formula, case, method, remark, result
non-crystalline InGaZnO₄ formed by cooling at 3 kelvin per picosecond, "O atom (neighbours Ga at 1.86 Å (which has 4 O), Zn at 2.00 Å (5 O), Zn at 2.09 Å (4 O), In at 2.11 Å (5 O); 3.54 Å from the defect) at interstitial H (charge -1; as H on metal; nearest metals Zn at 1.8 Å, In at 1.9 Å, Zn at 2.5 Å, In at 3.4 Å and Zn at 3.5 Å)", r2SCAN ΔSCF, "not checked against measurements; a learned potential made the glass; usually not the lowest form at this charge; includes a lasting rearrangement of the glass; without the cell's charged background, about 0.2 eV higher per unit of positive charge", core-level O 1s binding-energy shift (relative to its element's mean in the defect-free film) 0.75 eV
"MgO(111) after surface hydroxylation, with 13.1 OH/nm² in bridging positions", "N atom (in C6H6N; bonded to H and C, and to 3 Mg of the surface; donating 2 H bonds to O) of the adsorbed product of the step OH* + aniline → NHPh* + H2O, at a coverage of 1.09/nm²", r2SCAN ΔSCF on r2SCAN+rVV10 geometries, the product may have lower forms, "core-level N 1s binding energy (from the vacuum level of the adsorbate-free surface, calibrated to one measured line) 400.10 eV"
diamond cubic Si, "substitutional scandium dopant, charge 0, spin 1/2, about Cs symmetry, nucleus: Si with 4 Si at 2.35 to 2.36 Å, 3.39 Å from the atom with the most spin, mean of 3 alike", DD-PBE0 on HSE06 geometries, "sensitive to the k-mesh; rough, as it's sensitive to the k-mesh; the isotropic part lacks core polarization", isotropic ²⁹Si hyperfine coupling a -16.7 MHz; axial ²⁹Si hyperfine coupling b (A∥ = a + 2b) -3.95 MHz
"SiMe3Cl adsorbed on hydroxylated monoclinic HfO2(001), with 7.6 bridging OH per nm²", "coverage 0.95 per nm², reacted: split into SiC3H9 (on O) and Cl (on Hf), 1 Si-Cl bond opened", rev-vdW-DF2//r2SCAN+rVV10, not checked against measurements; other products may be lower, reactive adsorption energy from the gas (negative if exothermic) -1.07 eV